First-principles data

compound; case; functional; remark; result
interstitial O₂ in low-density a-InGaZnO₄ (5.53 g/cm³); site: beside a void, form at q = 0: triplet O₂, metal bonds: none on either O; DFT-r2SCAN; "a learned potential made the glass; not checked against measurements, and a related check on crystals missed; one site in one model"; "transition level (2-/0) below Ec -0.04 eV; acceptor level (-/0) below Ec -0.19 eV; double acceptor level (2-/-) below Ec 0.10 eV"
interstitial O in amorphous In-Ga oxide (In:Ga = 3:1); at a site where it rests at charge 0 as a peroxide ion, with O bonded to In at 2.23 Å, In at 2.24 Å, and O bonded to In at 2.07 Å, In at 2.17 Å; HSE06 (relaxed in HSE06); "a learned potential made the glass; not checked against measurements, and a related check on crystals missed; one site in one model"; "acceptor level (-/0) below Ec 0.10 eV; double acceptor level (2-/-) below Ec 1.29 eV; transition level (2-/0) above Ev 1.69 eV; acceptor level (-/0) above Ev 2.29 eV; double acceptor level (2-/-) above Ev 1.09 eV"